First-principles data

crystal, symmetry, system, theory, remark, result
amorphous In-Zn mixed oxide with a molar In-to-Zn ratio of 1:1, -, "O atom (neighbours In at 2.15 Å (which has 6 O), In at 2.15 Å (5 O), Zn at 2.19 Å (4 O), In at 2.20 Å (5 O)), undefected host, quenched structure no. 6, broadening width 1 eV, energies corrected to reproduce the experimental peak in ZnO", r²SCAN with a full core hole, not checked against measurements; a learned potential made the glass, "O K-edge XANES peak height (absolute cross section, peak 1 of 2) 0.74 Mb; absolute height of the 2nd of 2 peaks in the oxygen K-edge absorption spectrum 0.89 Mb"
amorphous In-Ga-Zn-O (In:Ga:Zn = 2:1:2), -, "Zn atom (neighbours O at 1.95, 2.04, 2.08, 2.15 and 2.32 Å; nearest metal In at 3.05 Å), defect-free quenched configuration #7", r2SCAN, not checked against measurements; a learned potential made the glass, initial-state contribution to the Zn 1s binding energy shift from the average over Zn atoms in the defect-free film -0.08 eV
Ga on Si's site near the interface of SiO2 on the polar faces of Al0.25Ga0.75N, -, "2.3 Å into the amorphous SiO2 from interface 1, the metal face, (0001), of Al0.25Ga0.75N against SiO2, at a site bonded to 4 O", HSE06, one site in one model; a metastable level; includes a wider rearrangement of the stack; this method missed its lab check; includes rebonding, "vertical transition level relative to the valence band maximum of Al0.25Ga0.75N, q = 0 → -1 2.87 eV; E(q = -1, geometry of q = 0) − E(q = -1, relaxed geometry) 2.63 eV; ΔQ (0/-1) 18.5 amu^½ Å"
β-Si3N4(0001) with 6.0 × 10¹⁴ F/cm² and 6.0 × 10¹⁴ NH/cm², -, "etch step (*N)2SiF2 + HF(g) + HF(g) → (*N)SiF3 + *NH + HF(g) (HF breaking the Si-N back bond, with a second HF as the proton's relay; once the site has reacted with 1 HF; the site also has a dative bond to *NH2), A_cell = 1.50 nm²", rev-vdW-DF2//r²SCAN+rVV10, r2SCAN+rVV10 missed its lab check on barriers; a higher saddle may lie on the way; a lower path may exist; other bonds change too, reverse barrier from the adsorbed products 2.30 eV
"monolayer of In2SSe2 adopting the α-In2Se3 structure, layer sequence Se–In–S–In–Se from top to bottom", -, "sixfold-coordinated metals with the central anion layer centred (AbCaB stacking), FE lattice constants", r2SCAN, not checked against measurements, energy measured from that of the polar configuration 234.17 meV per 5-atom cell
"Cl-exchanged α-quartz SiO2(0001) (9.7 geminal silanols per nm², 9.7 OH→Cl exchanges per nm²)", -, "one impact of a neutral 25 eV Ar atom, normally incident, aimed 1.93 Å from Cl at height 0.7 Å and 0.54 Å from O at depth 1.4 Å, substrate temperature 0 K, depths relative to the highest substrate atom, negative above it", r²SCAN molecular dynamics, "one trajectory, not a mean", projectile depth at 39.6 fs 0.00 Å; projectile depth at 116.7 fs 1.35 Å; projectile depth at 228.9 fs 1.11 Å; projectile depth at 354.8 fs 0.62 Å; projectile depth at 518.5 fs 0.25 Å
bixbyite Y2O3, -, "complex of an O interstitial and Zr incorporated on the Y sublattice, charge 0, spin 1/2, on the Y site with 6 O at a mean 2.28 Å, about C1 symmetry, nucleus: Y with 7 O at 2.23 to 2.52 Å, 2.52 Å from the atom with the most spin", PBEsol on HSE06 geometries, this charge is never the stable one, N↑ − N↓ in the atom's Voronoi cell 0.006 electrons
clean W(110) surface, -, "intact adsorbed (benzene)(1,3-cyclohexadiene)ruthenium, surface coverage 0.88 nm⁻²", r²SCAN on r²SCAN+rVV10 geometries, "partly dissociated, with a bond stretched by over 18%", WF after adsorption 3.57 eV
freestanding (-111)-oriented monoclinic HfO2 (P21/c) thin film with a thickness of 6 cation layers, -, "with 2 H2O taken up on each face, doped with 1 La for Hf and 1 interstitial H per 44 Å² cell, dopants in the outermost cation layer", PBEsol on r²SCAN+rVV10 geometries, not checked against measurements, "dopant solution energy (H2O and hexagonal La2O3 consumed, monoclinic HfO2 formed) -0.643 eV per La"
wurtzite GaN, P6_3mc, "Mo incorporated on the Ga sublattice, charge +1, spin 1, about C3v symmetry, nucleus: Ga with 4 N at 1.93 to 1.98 Å, 3.24 Å from the atom with the most spin, mean of 6 alike", r²SCAN on HSE06 geometries, -, nuclear quadrupole coupling constant (NQCC) of gallium-69 13.2 MHz; N↑ − N↓ in the atom's Voronoi cell 0.013 electrons
reaction MoOCl4(g) + 4 SiH2I2(g) → MoSi2(s) + SiCl4(g) + SiI2(g) + H2O(g) + 6 HI(g), -, -, ωB97M(2) with measured sublimation enthalpies and rev-vdW-DF2's formation energy of the solid, the same calculation in ωB97M-V missed its lab check, ΔHr at 298 K 0.04 eV
reaction of Ni(CH3O)Cl with CH3OH to form Ni(CH3O)2 and HCl in the gas phase, -, -, collision-limit rate theory on r²SCAN-D4//ωB97X-D3(BJ), "the same calculation in ωB97M-V missed its lab check on rates; no saddle was found, and the real rate may be far lower", upper bound on log10(k∞/cm³ molecule⁻¹ s⁻¹) at 100 °C -19.9; upper bound on log10(k∞/cm³ molecule⁻¹ s⁻¹) at 200 °C -18.0; upper bound on log10(k∞/cm³ molecule⁻¹ s⁻¹) at 300 °C -16.7; upper bound on log10(k∞/cm³ molecule⁻¹ s⁻¹) at 400 °C -15.8